freestanding HfO₂ membrane with (101) faces and 5 cation layers, derived from the polar oIII polymorph (Pca2_1), polar axis along c, clean surfaces by r²SCAN+rVV10 (remark: not checked against measurements; it may have no barrier to the lower form; only metastable) -> vacuum level difference between the polar faces (positive minus negative) -1.20 eV